Task: estimate the LDA+U result for ZnHgTe2 [R3m, #160].
Answer: lowest optical phonon at the zone centre (negative if imaginary) 26.46 cm⁻¹

Q: What does SevenNet-0 (machine-learned potential) give for LaSc2FeO6 [R32, #155]?
A: The lowest optical phonon at the zone centre (negative if imaginary) is -196.4 cm⁻¹.

Q: What does PET-OMAD-S (machine-learned potential) give for NbP [P-6m2, #187] (-0.75% biaxial strain in the (10-10) plane)?
A: The lowest optical phonon at the zone centre (negative if imaginary) is 367.9 cm⁻¹.

Q: What does PET-OMat-S (machine-learned potential) give for Ir2Pd [I4/mmm] (+1.6% biaxial strain in the (001) plane, other dimensions held)?
A: The lowest optical phonon at the zone centre (negative if imaginary) is 109.5 cm⁻¹.

Q: What does revPBE give for PdCuSn8 [C222]?
A: The lowest optical phonon at the zone centre (negative if imaginary) is 38.20 cm⁻¹.

Q: What does SevenNet-0 (machine-learned potential) give for HgCdSSe [Pmm2, #25]?
A: The lowest optical phonon at the zone centre (negative if imaginary) is 27.63 cm⁻¹.

Q: What does SevenNet-0 (machine-learned potential) give for Pb3Zr2O7 [I4/mmm, #139]?
A: The lowest optical phonon at the zone centre (negative if imaginary) is -114.9 cm⁻¹.

Q: What does DFT (PBEsol) give for Nb2C [P-3m1] (+2.4% biaxial strain in the (0001) plane, other dimensions held)?
A: The lowest optical phonon at the zone centre (negative if imaginary) is 146.9 cm⁻¹.

Q: What does PET-MAD-S 1.6 (machine-learned potential) give for Mg4SSeTe2 [Cm, #8]?
A: The lowest optical phonon at the zone centre (negative if imaginary) is 53.38 cm⁻¹.

Task: estimate the r2SCAN+rVV10 result for In2AlAs3 [P3m1].
Answer: lowest optical phonon at the zone centre (negative if imaginary) 40.53 cm⁻¹

Task: estimate the MACE-MPA-0 (machine-learned potential) result for Pt4GeSi3 [R3m].
Answer: lowest optical phonon at the zone centre (negative if imaginary) -66.57 cm⁻¹

Q: What does SevenNet-l3i5 (machine-learned potential) give for LiAlO2 [Cmmm, #65] (on the lattice of LiGaO2)?
A: The lowest optical phonon at the zone centre (negative if imaginary) is 115.2 cm⁻¹.